Hf$_4$GaGeC$_2$ (P$\bar{6}$m2), (11$\bar{2}$0) slab, 6.5 Å thick by DFT-PBEsol → density of states within about 0.2 eV of the Fermi level 0.598 states/eV per atom